First-principles data

RPBE on r2SCAN geometries run on F-passivated 2×1 Si(100) surface with each dimer atom capped by a single F, one impact of a neutral 50 eV Ar atom, incident along the normal, on a line that passes 1.31 Å from Si 2.5 Å below the top and 0.63 Å from Si 3.9 Å below the top, slab at 0 K, at the moment of the greatest force on the projectile (remark: not checked against measurements; one trajectory, not a mean) finished: potential energy U, with U = 0 for the slab at rest and the projectile infinitely far away = 24.09 eV
r²SCAN run on pristine W(100), one impact of a neutral 8 eV He atom, incident along the normal, on a line that passes 0.35 Å from W 1.5 Å below the top and 1.87 Å from W 3.1 Å below the top, slab at 0 K, at the moment of the greatest force on the projectile (remark: not checked against measurements; one trajectory, not a mean) finished: potential energy U, with U = 0 for the slab at rest and the projectile infinitely far away = 7.15 eV
PBEsol on r2SCAN geometries run on bare Pt(111), one impact of a neutral 14.3 eV Xe atom, incident at 45° from the normal, on a line that passes 1.31 Å from Pt at the top and 1.61 Å from Pt at the top, slab at 0 K, at the moment of the greatest force on the projectile (remark: not checked against measurements; one trajectory, not a mean) finished: potential energy U, with U = 0 for the slab at rest and the projectile infinitely far away = 4.79 eV
r²SCAN run on clean monoclinic HfO2(-111) surface, one impact of a neutral 35 eV Ar atom, incident along the normal, aimed at a point 0.1 Å from the middle of the widest gap between the top atoms, on a line that passes 0.30 Å from O 2.0 Å below the top and 1.78 Å from Hf 1.5 Å below the top, slab at 0 K, at the moment of the greatest force on the projectile (remark: not checked against measurements; one trajectory, not a mean) finished: potential energy U, with U = 0 for the slab at rest and the projectile infinitely far away = 17.42 eV
RPBE on r2SCAN geometries run on free sheet of graphene, one impact of a neutral 35 eV Ar atom, incident along the normal, on a line that passes 1.10 Å from C at the top and 1.11 Å from C at the top, slab at 0 K, at the moment of the greatest force on the projectile (remark: not checked against measurements; one trajectory, not a mean) finished: potential energy U, with U = 0 for the slab at rest and the projectile infinitely far away = 17.96 eV